Computed values

[ωB97M-V/C-PCM//B3LYP-D4] the aqueous cleavage of the Si-O bond of Si(OSiH3)(OH)2-OSiH3 (a cluster model of SiO2) by water, 6 further explicit waters, in pure water, associative path (remark: this method missed its lab check): Gibbs energy of the reactant complex relative to the separated reactants (25 °C) = 11.9 kJ/mol, Gibbs energy of the first intermediate relative to the separated reactants (adduct, 25 °C) = 78.2 kJ/mol, Gibbs energy of the second transition state relative to the separated reactants (H transfer, 25 °C) = 80.3 kJ/mol, Gibbs energy of the second intermediate relative to the separated reactants (adduct, 25 °C) = 73.4 kJ/mol, Gibbs energy of the product complex relative to the separated reactants (25 °C) = 28.5 kJ/mol
[HSE] w-AlN, Ge-O pair (GeAl–ON), charge +1, spin 1/2, about Cs symmetry, nucleus: Al with 4 N at 1.87 to 1.90 Å, 6.31 Å from the atom with the most spin, mean of 2 alike (remark: this charge is never the stable one; rough, as it's sensitive to the k-mesh; the isotropic part lacks core polarization): principal ²⁷Al hyperfine value (smallest in size) = 5.84 MHz, principal ²⁷Al hyperfine value (middle in size) = 6.19 MHz, principal ²⁷Al hyperfine value (largest in size) = 6.36 MHz
[PBEsol on HSE06 geometries] wurtzite GaN, F-Mg pair (FN–MgGa), charge 0, spin 1/2, about C1 symmetry, nucleus: F with 1 Mg at 1.99 Å and 2 Ga at 2.02 to 2.03 Å, part of the defect, 2.69 Å from the atom with the most spin (remark: this charge is never the stable one; in a test radical the isotropic part was over 25% off the all-electron value): isotropic ¹⁹F hyperfine coupling a = 1138 MHz, axial ¹⁹F hyperfine coupling b (A∥ = a + 2b) = 84.0 MHz
[optB88-vdW//rev-vdW-DF2] Al(CH3)3* → Al(CH3)2* + CH3* on CH2CHCH2-precovered (2.9 nm⁻²) Al/Ir-terminated IrAl(110), 1.02 nm² cell (remark: the same calculation in rev-vdW-DF2 missed its lab check on clean surfaces' barriers; a bond is so stretched that an adsorbate may be little more than its pieces; an adsorbed state may be short-lived; it may split as it lands; no saddle, as the path falls straight to the products): energy of the proposed path's top above the adsorbed reactant = 0.10 eV
[r2SCAN+rVV10//rev-vdW-DF2] reaction HCOOH* + Br* → HCOO* + HBr* on Mo(321) precovered with 6.3 Br per nm², 1.11 nm² cell (remark: not checked against measurements): reaction energy (each species adsorbed separately) = 1.25 eV
[PBEsol on HSE06 geometries] monoclinic O2Zr, W-on-Zr substitution (WZr), charge 0, spin 1, about C1 symmetry, nucleus: O with 3 Zr at 2.17 to 2.28 Å and 1 W at 2.20 Å, 2.2 Å from the atom with the most spin: isotropic ¹⁷O hyperfine coupling a = 0.91 MHz, axial ¹⁷O hyperfine coupling b (A∥ = a + 2b) = 1.72 MHz, quadrupole coupling eQVzz/h of ¹⁷O = -1.77 MHz, net spin on the atom (in its Voronoi cell) = 0.042 electrons
[r2SCAN with HSE06 band edges] wurtzite BeO (P63mc), Rh on Be's site (remark: such peaks were too low in GaN): emission peak if radiative (hole capture at charge -1) = 4.45 eV
[r2SCAN on HSE06 geometries] alpha-Al2O3 (R-3c, no. 167), interstitial Ag (Ag(i)), charge +2, spin 1/2, about Ci symmetry, nucleus: O with 4 Al at 1.85 to 1.98 Å, 4.63 Å from the atom with the most spin, mean of 2 alike: quadrupole coupling eQVzz/h of ¹⁷O = 2.27 MHz, net spin on the atom (in its Voronoi cell) = 0.008 electrons
[r2SCAN+rVV10] polar orthorhombic (Pca21) Hf0.5Zr0.5O2 with Ba on 3.12% of the cation sites and compensating vacancies on 1.56% of the O sites, (111) film at -3% biaxial strain, one quasi-random Zr16Hf15BaO63 cell, uniform polarization reversal with oxygen crossing the cation planes, through Pbcm (remark: not checked against measurements): switching barrier = 110.4 meV per formula unit, energy of the reversed state relative to the start, with the dopants left in place = -8.8 meV per formula unit, spontaneous polarization (half the charge switched along c) = 60.4 μC/cm², spontaneous polarization (normal to the film) = 36.4 μC/cm²
[r2SCAN+rVV10] a 3-atom Co cluster on β-Si3N4(0001) with 6.0 Si-H and 6.0 NH per nm², lowest form found, including any reaction with the surface (remark: this method missed its lab check; it reacts with the surface, and a lower structure may well be missing): binding energy per atom against isolated adatoms (positive if bound) = 1.16 eV, binding energy per atom against free atoms (positive if bound) = 2.94 eV
[LAK on r2SCAN geometries] amorphous In-Ga-Zn oxide (In:Ga:Zn = 1:2:1), In atom (bonded to 5 O; 3.64 Å from the defect) at an O vacancy holding one H (charge +1; as H on metal; the missing O was bonded to 2 Ga and 1 Zn; nearest metals Ga at 1.6 Å, Zn at 2.6 Å, Ga at 2.7 Å, Ga at 2.9 Å and Ga at 3.1 Å) (remark: such values missed their lab check, which had only other elements; a learned potential made the glass): quadrupole coupling C_Q of ¹¹⁵In = -109 MHz
[r2SCAN+rVV10//rev-vdW-DF2] CH2CHCH adsorbed on Ir(100) (remark: the same calculation in rev-vdW-DF2 missed its lab check): formation energy (against CH4(g) and H2(g)) = 1.56 eV
[r2SCAN+rVV10] one Cd atom on suspended single-layer 1H-WS2 with a pair of neighbouring V_S in the upper face, at the transition state for passing through: height above the sheet's mid-plane = -0.02 Å, Bader charge of Cd = 0.34 e, Hirshfeld moment of Cd = 0.00 μB, net spin moment = 0.0 μB, shortest Cd-S distance = 2.48 Å, shortest Cd-W distance = 2.56 Å
[HSE06 ΔSCF on r2SCAN geometries] In-Ga-O in the amorphous phase (In:Ga at. ratio 1:1), O atom (neighbours Ga at 1.88 Å (which has 4 O), Ga at 1.91 Å (4 O), In at 2.18 Å (5 O), In at 2.26 Å (5 O)), defect-free, quenched sample 8 (remark: not checked against measurements; a learned potential made the glass): core-level O 1s binding-energy shift (relative to its element's mean in the defect-free film) = 0.97 eV
[rev-vdW-DF2] a 6-layer stack of WS2 in AbA BcB AbA BcB CaC AbA stacking, sites lettered from the bottom, anions in capitals (remark: not checked against measurements): lattice constant (fixed at the lone layer's) = 3.170 Å, electrostatic potential step (vacuum above minus below) = -183.1 mV, out-of-plane 2D polarization (positive upward) = -1.621 pC/m
[LC-ωPBE-D3(BJ)/SMD//B3LYP-D4] W–O bond cleavage in WO2(OH)-OWO2OH (a cluster model of WO3) by HF2⁻ in aqueous solution, 3 further explicit waters, etchant at 1 mol/L, a path on which the metal first binds the new group (remark: this method missed its lab check; includes the metal's uptake of water; the metal may hold too few waters; forms with a further bridge, which can be much lower, were left out): Gibbs energy of the reactant complex relative to the separated reactants (25 °C) = -48.6 kJ/mol, Gibbs energy of the first intermediate relative to the separated reactants (with the bond whole and a new group other than water on the metal, 25 °C) = -77.8 kJ/mol, Gibbs energy of the second transition state relative to the separated reactants (W-F forms and H transfer, 25 °C) = -50.7 kJ/mol, Gibbs energy of the second intermediate relative to the separated reactants (with the bond whole and a new group other than water on the metal, 25 °C) = -103.2 kJ/mol, Gibbs energy of the third transition state relative to the separated reactants (W-O breaks, 25 °C) = -49.7 kJ/mol